First-principles data

When MgBeZn<sub>4</sub>Se<sub>2</sub>Te<sub>4</sub> in Cm is calculated with hybrid DFT (HSE06), the mixing energy relative to BeZn<sub>2</sub>SeTe<sub>2</sub> and MgZn<sub>2</sub>SeTe<sub>2</sub> in the Imm2 structure is 3.378 meV/atom.